Simulation summary

## Rb₂SbBr₆ (Fm3̄m), 121Sb Mössbauer spectroscopy
r²SCAN+rVV10 results
Sb IS vs. InSb: -4.24 mm/s
Sb quadrupole coupling constant: 0.00 mm/s

## CuNiPtO₄ (Imma)
r²SCAN+U results
d_NN(Cu–O): 1.91 angstrom
d_NN(Pt–O): 2.01 angstrom
d_NN(Ni–O): 2.05 angstrom

## In₂SeS₂ (I4₁md)
r²SCAN+rVV10 results
indium electric field gradient (V_zz): -9.55 ×10²¹ V/m²
η of the EFG at In: 0.66
magnitude of C_Q(In): 178 MHz
In NQR frequency ν_NQR (highest line): 28.6 MHz
selenium electric field gradient (V_zz): -35.0 ×10²¹ V/m²
η of the EFG at Se: 0.22

## BaSrPtGa (R3m)
r²SCAN+rVV10 results
Bader volume averaged over Ba sites: 42.8 Å3
Bader volume averaged over Sr sites: 40.4 Å3
Bader volume averaged over Pt sites: 35.0 Å3
Bader volume averaged over Ga sites: 24.1 Å3

## SrPuRuO₆ (P3̄1c)
r²SCAN results
d_NN(Ru–O): 1.96 angstrom
d_NN(Pu–O): 2.13 angstrom
d_NN(Sr–O): 2.54 angstrom

## LaSnOTe₂ (P4/nmm)
r²SCAN+rVV10 results
lanthanum electric field gradient (V_zz): 10.1 ×10²¹ V/m²
η of the EFG at La: 0.00
magnitude of C_Q(La): 50.3 MHz
La NQR frequency ν_NQR (highest line): 10.8 MHz
tin electric field gradient (V_zz): -9.31 ×10²¹ V/m²
η of the EFG at Sn: 0.00

## TiFeCo₂Ir₂Al₂ (P4̄m2)
r²SCAN results
Re ε_r at 633 nm wavelength: 22
ε_2 at 633 nm: 24

## Ti₂RhPt (P4/mmm)
r²SCAN results
mean atomic volume: 15 A^3/atom

## WNi₂Rh₂ (C2/m)
r²SCAN results
imaginary part of the dielectric constant due to interband transitions at 0.5 eV: 117
imaginary part of the dielectric constant due to interband transitions at 0.75 eV: 76
imaginary part of the dielectric constant due to interband transitions at 1 eV: 55
imaginary part of the dielectric constant due to interband transitions at 1.25 eV: 44
imaginary part of the dielectric constant due to interband transitions at 1.5 eV: 39
imaginary part of the dielectric constant due to interband transitions at 2 eV: 36

## C9H10N2S (P-1)
r²SCAN+rVV10 results
elastic constant C24: 1.0 GPa
elastic constant C25: -0.5 GPa
elastic constant C26: 0.7 GPa
elastic constant C34: -1.2 GPa
elastic constant C35: 3.1 GPa
elastic constant C36: -0.2 GPa

## SnSb₄Te₇ (P3̄m1)
r²SCAN+rVV10 results
in-plane electron effective mass m*_ab: 0.19 m0
electron effective mass m_e* along the c direction: 0.63 m0

## La4CuO7 (C2/m)
r²SCAN results
Bader volume averaged over La sites: 18.3 Å3
Bader volume averaged over Cu sites: 12.5 Å3
Bader volume averaged over O sites: 13.8 Å3

## LaBi₄Fe₅O₁₅ (P1)
r²SCAN+U results
mean atomic volume: 12 A^3/atom

## CrSeS (P3̄m1)
r²SCAN+rVV10 results
energy separation to the next valence band of the same spin: 0.11 eV

## Mg3Ag3Ga8 (Immm)
r²SCAN results
lightness (L*): 88
a* coordinate in CIELAB color space: -1
yellowness (b*): 0.00
colour coordinate C* (CIELAB): 1

## Ti₃Mn₂Au (P4/mmm)
r²SCAN results
imaginary part of the dielectric constant due to interband transitions at 3 eV: 16
imaginary part of the dielectric constant due to interband transitions at 5 eV: 8.9